compound, space group, method, remark, magnetization M [Bohr magnetons per atom]
W2O5Br2, C2/m, r²SCANh, -, 0.0
Y4Fe3CoB4, No. 25, r²SCAN, the magnetic order is undecided, 0.0
ordered Ta0.25Nb0.75N, No. 194, r²SCAN, -, 0.0
GaNb3N6, No. 62, r²SCAN, -, 0.0
Zn3Fe2Al4Te12, No. 121, r²SCAN+rVV10, -, 0.0
NiGaTe2, No. 156, r²SCAN+rVV10, -, 0.0
ScSn3Bi5, No. 187, r²SCAN+rVV10, -, 0.0
LuVO3, No. 62, r²SCAN, -, 0.4
CeMnCl6, No. 13, HSE06, -, 0.0
Bi2IrVTe6, Pc, r²SCAN+rVV10, -, 0.0
TiMn2Rh, P4mm, r²SCAN, -, 0.0
Tl2Hg3Te4, No. 15, GGA-PBEsol, -, 0.0